Within r2SCAN+rVV10, an O atom (in C12H21O2Ti; bonded to C and Ti; accepting an H bond from O; one of 2 alike) of the adsorbed product of the step O-H* + Ti(C5Me5)(OMe)3 → O-Ti(C5Me5)(OMe)2* + MeOH on hydroxylated anatase TiO2(001), with 4.7 terminal OH per nm² (coverage 0.78 per nm²) (remark: the real surface's full reconstruction is left out; the product may have lower forms) is found to have an O–C bond length of 1.41 angstrom, an O–Ti bond length of 1.85 angstrom, a H-to-acceptor distance in the hydrogen bond received from oxygen of 2.09 angstrom and a vertical distance above the highest heavy atom of the adsorbate-free surface of 1.9 angstrom.